Simulation summary

r2SCAN on HSE06 geometries gives a vacancy–Zr defect pair (Vac_{Al}–Zr_{Al}) in wurtzite AlN (charge 0, spin 1, about Cs symmetry, nucleus: Al with 4 N at 1.87 to 1.89 Å, 1.87 Å from the atom with the most spin, mean of 2 alike, the lower in isotropic coupling's size of 2 such) (remark: the sign means little, as η is near 1) a quadrupole coupling eQVzz/h of ²⁷Al of -3.01 MHz.

PBEsol on HSE06 geometries predicts that a substitutional Ta impurity at the Al site (Ta_{Al}) in α-Al2O3 [R-3c, rhombohedral] (charge +1, spin 1/2, about C1 symmetry, nucleus: Al with 6 O at 1.85 to 1.98 Å, 3.59 Å from the atom with the most spin) has a quadrupole coupling eQVzz/h of ²⁷Al of 1.66 MHz and a net spin on the atom (in its Voronoi cell) of 0.005 electrons.